Simulation summary

- Bi4AgRh3Ba2 (P-4m2, no. 115): r²SCAN+rVV10 colour CIELAB (L*) 70, colour CIELAB (a*) 5, colour CIELAB (b*) 15, colour CIELAB (C*) 15
- Pt6RhZr (P4/mmm, no. 123): r2SCAN meta-GGA colour CIELAB (L*) 84, colour CIELAB (a*) -1, colour CIELAB (b*) 1, colour CIELAB (C*) 1
- CaMgIn2 (Fm-3m): r2SCAN meta-GGA colour CIELAB (L*) 88, colour CIELAB (a*) 2, colour CIELAB (b*) 22, colour CIELAB (C*) 22
- Ga2Pd4La (P4_2/mnm, no. 136): r2SCAN meta-GGA colour CIELAB (L*) 81, colour CIELAB (a*) 0.00, colour CIELAB (b*) 3, colour CIELAB (C*) 3
- ZnFe2Ti (P4/mmm, no. 123): r2SCAN meta-GGA colour CIELAB (L*) 80, colour CIELAB (a*) -3, colour CIELAB (b*) 5, colour CIELAB (C*) 6
- Ba2In2Ge2As (C2/m): r2SCAN meta-GGA colour CIELAB (L*) 76, colour CIELAB (a*) -3, colour CIELAB (b*) 2, colour CIELAB (C*) 4
- Sn3PtSr2 (Cm, no. 8): r2SCAN meta-GGA colour CIELAB (L*) 79, colour CIELAB (a*) -2, colour CIELAB (b*) 2, colour CIELAB (C*) 3
- In3Au3Cu2Pd (P-62m, no. 189): r2SCAN meta-GGA colour CIELAB (L*) 84, colour CIELAB (a*) 10, colour CIELAB (b*) 3, colour CIELAB (C*) 10
- Ga16Co3Er4 (P4/mmm, no. 123): r2SCAN meta-GGA colour CIELAB (L*) 80, colour CIELAB (a*) 0.00, colour CIELAB (b*) 0.00, colour CIELAB (C*) 0.00
- InNiLa (P-62m, no. 189): r2SCAN meta-GGA colour CIELAB (L*) 78, colour CIELAB (a*) 4, colour CIELAB (b*) -1, colour CIELAB (C*) 4
- Nb4ZrS8 (P6_3/mmc, no. 194): r2SCAN meta-GGA colour CIELAB (L*) 69, colour CIELAB (a*) -3, colour CIELAB (b*) 4, colour CIELAB (C*) 5
- InScO (R-3m, no. 166): r2SCAN meta-GGA colour CIELAB (L*) 79, colour CIELAB (a*) 3, colour CIELAB (b*) -5, colour CIELAB (C*) 6